transition-state theory on RPBE//r2SCAN+rVV10 gives the reaction O-SiH2(NHtBu)* + NH2 → O-SiH(NHtBu)* + NH3 (hydrogen abstraction by a radical; following O-H* + SiH2(NHtBu)2 → O-SiH2(NHtBu)* + tBuNH2; the grafted Si is bonded to one O of the surface) on α-cristobalite SiO2(101) at a hydroxyl coverage of 4.9 nm⁻² (one OH per silanol Si) (A_cell = 1.63 nm²) (remark: not checked against measurements; depends by tenths of an eV on whether the radical is hydrogen-bonded; depends on whether the radical takes a hydrogen bond) a log10 of the rate of crossing the barrier in s⁻¹ (from the gas at 1 Torr, per free site, 100 °C) of 3.3, a log10 of the rate of crossing the barrier in s⁻¹ (from the gas at 1 Torr, per free site, 200 °C) of 3.4, a log10 of the rate of crossing the barrier in s⁻¹ (from the gas at 1 Torr, per free site, 300 °C) of 3.5 and a log10 of the rate of crossing the barrier in s⁻¹ (from the gas at 1 Torr, per free site, 400 °C) of 3.6.